Computed values

Y₃ScO₆ (No. 36), O interstitial (Oᵢ), at the defect's most favorable μ limit by r2SCAN with HSE06 band edges => E_form at the VBM (q = +2) 0.64 eV
K₃NpTi₂Te₆ (No. 12) by r2SCAN+rVV10 => E above hull 24 meV/atom
α-quartz SiO₂ (No. 154), complex formed by an O-site vacancy and substitutional N on the O site (V_O–N_O) by hybrid DFT (HSE06) (remark: N_O–v_O(0) is lower with its parts further apart) => binding energy of the complex (isolated defects minus complex) for neutral pair from neutral constituents 0.09 eV
Hf₂FeCo₂IrAl₂ (No. 115) by DFT (r2SCAN) => principal EFG component V_zz at the Hf site 5.74 ×10²¹ V/m², magnitude of C_Q(Hf) 467 MHz, highest-frequency Hf NQR line 93.7 MHz
Cr₆Rh₅Ir (No. 71), 193Ir Mössbauer effect by DFT (r2SCAN) => electric quadrupole splitting at the iridium nucleus 0.91 mm/s, principal EFG component V_zz at the Ir site 5.93 ×10²¹ V/m², EFG asymmetry (Ir) 0.01
low-temperature La₂WO₆, substitutional Co on the W site (Co_W), lattice site 4a (0.05 0.73 0.82), growth environment most favourable for its incorporation by r2SCAN with HSE06 band edges (remark: further charges may be stable) => E_form at the VBM (q = +2) 0.51 eV, E_form at the VBM (q = +1) 1.68 eV, E_form at the VBM (q = 0) 2.45 eV, E_form at the VBM (q = -1) 3.77 eV, E_form at the VBM (q = -2) 5.83 eV, E_form at the VBM (q = -3) 8.51 eV
VCr₄Ga (No. 12) by r2SCAN + spin-orbit coupling => orbital contribution to the V magnetic moment with spins oriented along [−0.01 0 1] -0.018 μ_B
MnFe2Zn6 (C2/m) by r2SCAN + spin-orbit coupling => MAE density 0.077 MJ/m³, magnetic anisotropy energy (MAE) 0.019 meV per magnetic atom, magnetic anisotropy field H_K 0.23 T, magnetic hardness parameter κ 0.37, upper limit of the energy product 110 kJ/m³
Ba₃BiN (No. 194), n-type carriers by HSE06 + spin-orbit coupling => (PF/τ)_max (300 K, abs(S) ≥ 100 μV/K) 6.3 ×10¹⁰ W/(m K² s), (PF/τ)_max (600 K, abs(S) ≥ 100 μV/K) 31 ×10¹⁰ W/(m K² s)
TiN by PBE0 => magnetic moment 0.00 μB/atom
La₂O₂(O₂) (No. 12), positive charge carriers (holes) by HSE06 + spin-orbit coupling => Seebeck coefficient at 600 K and a carrier concentration of 1e+18 cm⁻³ 831 μV/K, Seebeck coefficient at 600 K and a carrier concentration of 1e+19 cm⁻³ 633 μV/K, Seebeck coefficient at 600 K and a carrier concentration of 1e+20 cm⁻³ 435 μV/K, Seebeck coefficient at 600 K and a carrier concentration of 1e+21 cm⁻³ 240 μV/K
La2B8O15 (P2/c) by GW (G0W0@r2SCAN) => theoretical minimum direct band gap 8.22 eV, theoretical electronic band gap E_g with SOC included 8.16 eV, theoretical E_g^dir (with SOC) 8.16 eV
IrSbAs (No. 14), substitutional S on the As site (S_As) by DD-RSH-CAM (remark: further charges may be stable) => E(-1/+1) - E_VBM 0.71 eV, E_CBM - E(-1/+1) 0.38 eV
SrMg₂AuZn (No. 107), 197Au Mössbauer effect by DFT (r2SCAN) => electric quadrupole splitting at the gold nucleus -1.57 mm/s, principal EFG component V_zz at the Au site -14.8 ×10²¹ V/m², EFG asymmetry (Au) 0.00
KFeVS₃ (No. 11) by DFT (r2SCAN) => T_N 175 K, mean-field ordering temperature 1180 K, spin-wave bandwidth 349 meV, speed of the fastest magnons 52 km s⁻¹
TaPtTe₅ (No. 63), n-type carriers by r2SCAN + spin-orbit coupling (remark: The undoped crystal's own electrons and holes change the coefficient by 10 μV/K or more up to 10²⁰ per cm³ at 300 K, up to 10²⁰ at 600 K and up to 10²¹ at 900 K, and the second set's often at heavier doping and lower temperature too. Those values, of which some even have their sign reversed, hang on the overlap, and on giving electrons and holes the same relaxation time. r2SCAN can close a real gap) => Seebeck coefficient at 600 K and a carrier concentration of 1e+18 cm⁻³ 6 μV/K, Seebeck coefficient at 600 K and a carrier concentration of 1e+19 cm⁻³ 6 μV/K, Seebeck coefficient at 600 K and a carrier concentration of 1e+20 cm⁻³ 6 μV/K, Seebeck coefficient at 600 K and a carrier concentration of 1e+21 cm⁻³ 8 μV/K
Pb(001) on N-ended Ta2N(0001) (ε-Fe2N structure) by r2SCAN+rVV10 => contact angle θ 65 °
NiCu (No. 227) by DFT (r2SCAN) (remark: elastically unstable) => stiffness matrix element C11 169 GPa, stiffness matrix element C12 196 GPa, stiffness matrix element C44 138 GPa
TaNiP₂ (No. 62), positive charge carriers (holes) by r2SCAN + spin-orbit coupling (remark: The undoped crystal's own electrons and holes change the coefficient by 10 μV/K or more up to 10²¹ per cm³ at 300 K, up to 10²¹ at 600 K and up to 10²¹ at 900 K, and the second set's often at heavier doping and lower temperature too. Those values hang on the overlap, and on giving electrons and holes the same relaxation time. r2SCAN can close a real gap) => Seebeck coefficient at 900 K and a carrier concentration of 1e+18 cm⁻³ 5 μV/K, Seebeck coefficient at 900 K and a carrier concentration of 1e+19 cm⁻³ 5 μV/K, Seebeck coefficient at 900 K and a carrier concentration of 1e+20 cm⁻³ 5 μV/K, Seebeck coefficient at 900 K and a carrier concentration of 1e+21 cm⁻³ 7 μV/K
Hf2ZrNi2AuZn3 (Amm2), 197Au Mössbauer spectrum by DFT (r2SCAN) => electric quadrupole splitting at the gold nucleus 1.83 mm/s, principal EFG component V_zz at the Au site 17.2 ×10²¹ V/m², EFG asymmetry (Au) 0.12
Sb₃O₄F (No. 14), n-type carriers by HSE06 + spin-orbit coupling => largest ratio of power factor to scattering time at 300 K 6.6 ×10¹⁰ W/(m K² s), largest ratio of power factor to scattering time at 600 K 17 ×10¹⁰ W/(m K² s), largest ratio of power factor to scattering time at 900 K 29 ×10¹⁰ W/(m K² s)
Cu₂NpI₆ (No. 12) by r2SCAN+U+rVV10 => E above hull 65 meV/atom
FeCoPt₂ (No. 25) by r2SCAN + spin-orbit coupling => orbital moment μ_L of Fe for b-axis magnetisation 0.084 μ_B, orbital moment μ_L of Co for b-axis magnetisation 0.086 μ_B, local orbital moment on Fe for spin quantisation along the c axis 0.085 μ_B, local orbital moment on Co for spin quantisation along the c axis 0.077 μ_B
GaMo₄Se₈ (No. 216) by DFT (r2SCAN) => gallium 4s occupation number per atom 1.1, VBM-referenced center of mass of the occupied Ga 4s partial DOS -7.66 eV, gallium 4p occupation number per atom 1.7, molybdenum 4d occupation number per atom 5.2, VBM-referenced center of mass of the occupied Mo 4d partial DOS -2.42 eV, selenium 4p occupation number per atom 4.3